Calculated properties

- In3GaAl2P6 [P1]: PBE cell volume per atom 23.5 Å3/atom
- CsRbAs2O4 [Pmc21]: r2SCAN (remark: doubtful) CBM effective mass 2.68 m_e